{"compound": "monoclinic Hg₂ZnSSe₂", "space_group": "No. 8", "method": "DFT (LDA)", "mean atomic volume [Å^3/atom]": 24.7}
{"compound": "tetragonal AuLi₂AsO₄", "space_group": "No. 111", "method": "SevenNet-l3i5 (machine-learned potential)", "remark": "without LO-TO splitting", "highest phonon wavenumber at q = 0 (without LO–TO splitting) [1/cm]": 701}
{"compound": "monoclinic ZrHfO₄", "space_group": "No. 4", "method": "MACE-MPA-0 (machine-learned potential)", "mean atomic volume [Å^3/atom]": 12.0}
{"compound": "rhombohedral Li₂NbBiO₆", "space_group": "No. 146", "system": "+2% uniaxial strain along [0001], other dimensions held", "method": "LAK", "m_h* (harmonic average over directions) [m₀]": 1.897}
{"compound": "Ga3NAs2", "space_group": "P3m1", "method": "DFT (LDA)", "remark": "doubtful: it includes the strain energy of another functional's geometry", "formation energy [eV per atom]": -0.18}
{"compound": "distorted 1T-niobium ditelluride", "method": "optB88-vdW", "density of electronic states g(E) within roughly 0.2 eV on either side of the Fermi level [states/eV per atom]": 0.457}
{"compound": "trigonal MnNbP₂", "space_group": "No. 164", "method": "DFT-PBEsol", "magnetization M [μB per atom]": 0.43}
{"compound": "rhombohedral TiSn₃Se₈", "space_group": "No. 166", "method": "SevenNet-0 (machine-learned potential)", "bulk modulus B [GPa]": 25}